Simulation summary

We ran GGA-PBEsol on ScRh2Ni (space group P4/mmm) and found that its formation energy from the elements is -0.53 eV atom⁻¹. We ran GGA-PBEsol on Ti₂TaSiC₄ (space group P3m1, no. 156) and found that its formation energy from the elements is -0.08 eV atom⁻¹. We ran HSE on CeAu2In (space group Fm-3m) (remark: doubtful: it includes the strain energy of another functional's geometry) and found that its formation energy from the elements is -0.90 eV atom⁻¹. When ZnIr₂Zr (space group P4/mmm, no. 123) is calculated with PET-OMat-S (machine-learned potential), the formation energy from the elements is -0.68 eV atom⁻¹. When AlGa₂PTe₃ (space group Cm, no. 8) is calculated with r²SCAN, the formation energy from the elements is -0.45 eV atom⁻¹. When AlZn₃Y₂ (space group Cm, no. 8) is calculated with r²SCAN, the formation energy from the elements is -0.50 eV atom⁻¹. When ZnCd2SSe2 (space group P3m1) is calculated with LAK (remark: doubtful: it includes the strain energy of another functional's geometry), the formation energy from the elements is -0.62 eV atom⁻¹. When NiCu₂Sr₂O₂Se₂ (space group I4/mmm, no. 139) is calculated with r²SCAN, the formation energy from the elements is -1.49 eV atom⁻¹. We ran GGA-PBEsol on SnZr₂Al (space group I4/mmm, no. 139) and found that its formation energy from the elements is -0.50 eV atom⁻¹. We ran r²SCAN on GaNi₂La (space group R3̄m, no. 166) and found that its formation energy from the elements is -0.51 eV atom⁻¹. We ran HSE on Zr3Ge (space group Pm-3m) (remark: doubtful: it includes the strain energy of another functional's geometry) and found that its formation energy from the elements is -0.38 eV atom⁻¹. We ran r2SCAN+D3(BJ) on Sr₂ZnAsBi (space group Cmc2₁, no. 36) (remark: doubtful: it includes the strain energy of another functional's geometry) and found that its formation energy from the elements is -1.00 eV atom⁻¹. When Sc₂N (space group I4₁/amd, no. 141) is calculated with HSE, the formation energy from the elements is -1.35 eV atom⁻¹. When Al₄PtRu₃ (space group Pmmm, no. 47) is calculated with r2SCAN+rVV10 (remark: doubtful: it includes the strain energy of another functional's geometry), the formation energy from the elements is -0.89 eV atom⁻¹. We ran PET-OMAD-S (machine-learned potential) on ScZr2ZnCu2Al3 (space group Amm2) and found that its formation energy from the elements is -0.40 eV atom⁻¹. We ran GGA-PBEsol on Cu₃Sc₂YO₆ (space group C2/m, no. 12) (remark: doubtful: it relaxed to a cell whose proportions differ from the given one's by over 8%) and found that its formation energy from the elements is -2.40 eV atom⁻¹. When VHf2NbC4 (space group Cmmm) is calculated with r²SCAN, the formation energy from the elements is -0.80 eV atom⁻¹. We ran r²SCAN on Ti₂TaHfN₄ (space group Pmm2, no. 25) and found that its formation energy from the elements is -1.67 eV atom⁻¹. When Ti2Rh (space group I4/mmm) is calculated with r²SCAN, the formation energy from the elements is -0.68 eV atom⁻¹. When AlAg₂BO₄ (space group I4̄, no. 82) is calculated with RPA@r2SCAN, the formation energy from the elements is -1.89 eV atom⁻¹. When C15 Zn₂Mg (space group Fd3̄m, no. 227) is calculated with MS0, the formation energy from the elements is -0.18 eV atom⁻¹. In the lab, Zn2Mg (ε) shows a formation enthalpy of -32.7 kJ/mol. We ran SOGGA on NbTe2H (space group R3m) (remark: doubtful: it includes the strain energy of another functional's geometry) and found that its formation energy from the elements is -0.54 eV atom⁻¹. When Al3CuNi2 (space group Imma) is calculated with SevenNet-0 (machine-learned potential), the formation energy from the elements is -0.42 eV atom⁻¹. When NbNi3 (space group Pm-3n) is calculated with PET-OMat-S (machine-learned potential), the formation energy from the elements is -0.20 eV atom⁻¹. Measurements on NbNi3 (δ) find a formation enthalpy of -130 kJ/mol. When Sn5Se4Te (space group I4/mmm) is calculated with DFT-LDA (remark: doubtful: it includes the strain energy of another functional's geometry), the formation energy from the elements is -0.39 eV atom⁻¹. When FeC₂N₂Se₂ (space group C2/m, no. 12) is calculated with OFR2 (remark: not the ground state; doubtful: it includes the strain energy of another functional's geometry), the formation energy from the elements is 0.29 eV atom⁻¹. We ran GGA-PBEsol on AuAgSrBaO₄ (space group P1̄, no. 2) and found that its formation energy from the elements is -1.50 eV atom⁻¹. We ran LAK on Y2Ni3P4 (space group P-4m2) (remark: doubtful: it includes the strain energy of another functional's geometry) and found that its formation energy from the elements is -1.00 eV atom⁻¹. We ran GGA-PBEsol on La2Co4AsP3 (space group Amm2) and found that its formation energy from the elements is -1.01 eV atom⁻¹. We ran RPA@r2SCAN on Sn3Te (space group P4/mmm) and found that its formation energy from the elements is -0.05 eV atom⁻¹. When Ta₃TiC₂ (space group P3m1, no. 156) is calculated with SevenNet-0 (machine-learned potential), the formation energy from the elements is -0.67 eV atom⁻¹. We ran r²SCAN on CdPbSe2 (space group C2/m) and found that its formation energy from the elements is -0.66 eV atom⁻¹.